| formula | system | theory | remark | estimated outward kinetic energy of the ejected GeH2 after a recoil of 5.498 eV [eV] | estimated outward kinetic energy of the ejected GeH2 after a recoil of 5.8 eV [eV] | estimated outward kinetic energy of the ejected GeH2 after a recoil of 6.366 eV [eV] |
|---|---|---|---|---|---|---|
| H-passivated Si0.5Ge0.5(100)-2×1 (one H on every dimer atom) after an uptake of 1.6 HF/nm² | recoil ejection of GeH2 from the surface, kick along the outward normal to the group GeH2 as a whole, which has 1 Ge-Ge and 1 Ge-Si bonds to the surface and whose Ge lies 1.34 Å below the highest atom, 1.22 nm² cell at 0 K | r2SCAN molecular dynamics | not checked against measurements | 0.13 | 0.37 | 0.94 |